amorphous SiO2 surface with an F coverage of 4.1 nm⁻², etch step (*O)SiF3 + F(g) → *O• + SiF4(g) (F• breaking the last Si-O back bond, from the Si side; once the site has reacted with 1 HF), Si site, starting bonds (Å): F 1.56, F 1.56, F 1.57, O 1.60, cell 1.45 nm² by transition-state theory on HSE06-D3(BJ)//r2SCAN+rVV10 (remark: this method missed its lab check on barriers; one patch of a glass that a learned potential made; one site of one small amorphous model; semilocal DFT tends to lower or remove radicals' barriers; the surface is metastable, as it has a lower form) -> base-10 logarithm of the forward rate per unoccupied site in s⁻¹, from the gas at 1 Torr, 25 °C 4.3, base-10 logarithm of the forward rate per unoccupied site in s⁻¹, from the gas at 1 Torr, 250 °C 4.2, base-10 logarithm of the forward rate per unoccupied site in s⁻¹, from the gas at 1 Torr, 600 °C 4.2